DFT results

Q: What does DFT (PBEsol) give for TiRuNiAl (space group F-43m)?
A: The bulk modulus is 203 GPa.

Task: estimate the DFT (PBEsol) result for Ta5TiC3 (space group #146).
Answer: bulk modulus 249 GPa

Task: estimate the HSE06 hybrid DFT result for W5Ta (space group #65).
Answer: bulk modulus 309 GPa

Task: estimate the DFT-LDA result for ZrBi2CaO6 (space group #146).
Answer: bulk modulus 106 GPa

Q: What does DFT (PBEsol) give for RuFeRb2O6 (space group #160)?
A: The bulk modulus is 66 GPa.

Task: estimate the PET-MAD-S 1.6+D3(BJ) (machine-learned potential) result for Sc3Se2SF3 (space group #155).
Answer: bulk modulus 110 GPa

Task: estimate the DFT (PBEsol) result for AlPd2Mg (space group #225).
Answer: bulk modulus 139 GPa

Q: What does DFT (PBEsol) give for ZnCdSn2O6 (space group R3)?
A: The bulk modulus is 174 GPa.

Task: estimate the DFT (PBEsol) result for TaHfWMo (space group P4mm).
Answer: bulk modulus 208 GPa

Task: estimate the DFT (PBEsol) result for WTaB (space group #63).
Answer: bulk modulus 311 GPa

Task: estimate the AFQMC result for rock-salt BaO (space group Fm-3m).
Answer: bulk modulus 76 GPa
Experimentally, it has a bulk modulus of 72 GPa (rock salt, 280 K, adiabatic, Hill average of single-crystal constants, ultrasonic pulse).

Task: estimate the DFT (PBEsol) result for Ti6Si2C (space group P-62m).
Answer: bulk modulus 171 GPa

Task: estimate the DFT (PBEsol) result for Cu3V (space group #221).
Answer: bulk modulus 154 GPa

Task: estimate the PET-OMAD-S (machine-learned potential) result for gallium orthoniobate (space group #82).
Answer: bulk modulus 90 GPa

Task: estimate the WC result for PbH2CdO2Cl2 (space group P3m1).
Answer: bulk modulus 53 GPa

Q: What does DFT (PBEsol) give for ZnAu2Pt (space group #123)?
A: The bulk modulus is 190 GPa.

Task: estimate the DFT (PBEsol) result for Ag2AuMg4 (space group #166).
Answer: bulk modulus 62 GPa

Task: estimate the HSE06 hybrid DFT result for Y2RuNiZn (space group Imm2).
Answer: bulk modulus 100 GPa

Task: estimate the r2SCAN meta-GGA result for AlMg4 (space group #71).
Answer: bulk modulus 46 GPa

Task: estimate the HSE12s result for Sc2PtAg (space group P4/mmm).
Answer: bulk modulus 103 GPa

Task: estimate the HSE06 hybrid DFT result for FeCu2Ga4 (space group I4/mmm).
Answer: bulk modulus 116 GPa

Q: What does DFT (PBEsol) give for CoNi2Al3 (space group P4/mmm)?
A: The bulk modulus is 179 GPa.

Q: What does MACE-MPA-0 (machine-learned potential) give for Ta2AlLaO8 (space group #10)?
A: The bulk modulus is 170 GPa.

Task: estimate the DFT (PBEsol) result for ordered Mg0.8Zn0.2S (space group #160).
Answer: bulk modulus 61 GPa